DFT results

With DFT-PBEsol, we obtain for the band of the Si-O stretch of OH bonded to Si (mixed with the motion of the slab's own bonds; the higher in wavenumber of 2 such; one mode per cell) at the reacting site after the step Hf-O-H* + ZrCl4 → Hf-O-ZrCl3* + HCl (earlier: HfCl4 binds at O-H and loses Cl as HCl, then H2O replaces the grafted group's Cl with OH, releasing HCl (three times)) on α-cristobalite SiO2(101) with 4.9 single silanols per nm² (1.6 nm² cell) (remark: not checked against measurements; the product may have lower forms) an infrared intensity (per cell, field normal to the surface) of 17 km/mol. Calculations on the band of the antisymmetric deformation of SiH3 bonded to Ge (2 modes per cell) at the reacting site before the step SiH3* → SiH* + H2(g) (at two bonded surface atoms (Ge-SiH3 and Ge-H)) on otherwise hydrogen-terminated Si(110) surface (A_cell = 1.3 nm²) with rev-vdW-DF2 (remark: not checked against measurements) yield an infrared intensity (per cell, field normal to the surface) of 2.7 km/mol.